- m-HfO$_{2}$($\bar{1}$11), clean surface, ligand transfer O* + WOF4 → O-WOF3* + F*, which hands F to a top Hf atom (originally bonded to 6 O), 1.31 nm² cell: r2SCAN+rVV10 (remark: the saddle covers only part of the step; the saddle may be that of another motion) F-Hf distance at the transition state (a bond that the reaction forms) 1.93 Å, W-O distance at the transition state (a bond that the reaction forms) 1.78 Å, W-F distance at the transition state (a bond that the reaction breaks) 3.54 Å, lower bound on the transition state's imaginary frequency 38 cm-1
- low quartz (SiO$_{2}$), Hf incorporated on the Si sublattice paired with C incorporated on the O sublattice ($\mathrm{Hf_{Si}}$–$\mathrm{C_{O}}$), in its lowest form at each charge: DFT-r2SCAN (remark: the pair may not be bound; not checked against measurements) relaxation volume (charge 0) 30.1 Å³